First-principles data

Q: What does DFT (PBEsol) give for CuRhZrSc (F-43m)?
A: The lowest optical phonon at the zone centre (negative if imaginary) is 88.10 cm⁻¹.

Task: estimate the HSE06 hybrid DFT result for Al2Cu2NiIrAg2 (P-4m2).
Answer: density of states within about 0.2 eV of the Fermi level 0.330 states/eV per atom

Q: What does HSE06 hybrid DFT give for CdTiBr6 (R-3)?
A: The volume is 28.8 Å³ per atom.

Task: estimate the rVV10 result for Pb2Te3 (R-3m) (remark: without LO-TO splitting).
Answer: top optical phonon 101 cm⁻¹

Task: estimate the r2SCAN meta-GGA result for Ta10MoW (C2/m) (remark: without LO-TO splitting).
Answer: top optical phonon 204 cm⁻¹

Task: estimate the r2SCAN+D3(BJ)-ATM result for Hf5TiIn2 (C222) (remark: doubtful: the average over energy may be far from the value at the Fermi level itself, and can even change the other way).
Answer: density of states within about 0.4 eV of the Fermi level 0.805 states/eV per atom

Q: What does HSE06 hybrid DFT give for TaW5Mo2 (I4/mmm)?
A: The calculated band gap is 0.00 eV.

Task: estimate the PBEsol+U result for Co4P4SeS3 (R3).
Answer: bulk modulus 162 GPa

Task: estimate the DFT-LDA result for WTi4 (R-3m).
Answer: energy of formation 0.01 eV per atom

Task: estimate the DFT (PBEsol) result for ordered BeSn0.5Si0.5P2 (I-4) (remark: doubtful).
Answer: static permittivity 12.2

Q: What does DFT (PBEsol) give for La3AlO (Pm-3m) (+1.12% shear strain between [110] and [001])?
A: The density of states within about 0.2 eV of the Fermi level is 0.627 states/eV per atom, the energy relative to the unstrained cell is 0.299 meV/atom and the shear stress is 0.373 GPa.

Q: What does DFT-LDA give for CdNaRbO2 (C2/m)?
A: The energy of formation is -1.30 eV per atom.